DFT results

- zinc-blende ZnSe, Ti_Zn, defect charge of +2: r2SCAN (remark: such values missed their lab check, which had only other elements) initial-state E_B(defective) − E_B(pristine) for Se 3d, averaged over 4 atoms 2.4 Å from the defect center 1.09 eV, initial-state E_B(defective) − E_B(pristine) for Zn 2p, averaged over 11 atoms 4.1 Å from the defect center 0.76 eV